formula & symmetry & functional & result \\
\hline
Ca1 Pb1 Sn1 Sr1 Te4 & P2/m, No. 10 & WC & hole conductivity effective mass (directional harmonic mean) 0.274 m_e \\
Bi2 Ga1 In2 P1 & I-4m2, No. 119 & LDA & second-order elastic constant C33 71.36 GPa; second-order elastic constant C44 29.15 GPa; Voigt-Reuss-Hill Poisson ratio ν_VRH 0.302; longitudinal wave speed cL in a polycrystal 3.430 km/s; shear sound speed (polycrystalline) 1.826 km/s; ΘD (elastic) 194.7 K \\